Simulation summary

formula & case & functional & remark & energy required for removal at the least strongly held site found, any ligands being taken from the surface [eV] \\
\hline
Si(111)-H surface (one H on each top Si atom) at an adsorbed HF coverage of 1.7 per nm² & removal of one surface atom as SiHF2(g), 1.15 nm² cell & rev-vdW-DF2//r2SCAN+rVV10 & not checked against measurements; a rebuilt layer, which a real surface needn't reach; an upper bound & 3.07 \\